First-principles data

## PbTaSi2C2Ge2 [P2]
WC results
remark: doubtful: it includes the strain energy of another functional's geometry
ΔH_mix relative to PbSi3C2Ge2 (Cmm2) and PbTa3C2Ge2 (Cmm2): 28.50 meV atom⁻¹